Calculated properties

V2ZrHfS8 [C2/m]
functional: PET-OMat-S (machine-learned potential)
remark: doubtful: it includes the strain energy of another functional's geometry
formation energy referenced to the P2/m phases of HfVS4 and ZrVS4: 0.034 meV per atom